Computed values

F-terminated m-ZrO$_2$($\bar{1}$11) (18.0 F nm⁻²), ligand transfer F* + AlCl2(CH3) → Cl* + AlFCl(CH3), which hands Cl to a top Zr atom (originally bonded to 5 F and 3 O), surface area of 1.33 nm² per cell / r2SCAN+rVV10 (remark: the starting site has a lower form; the surface is metastable, as it has a lower form) / d_Cl-Zr (new bond, product) 2.36 Å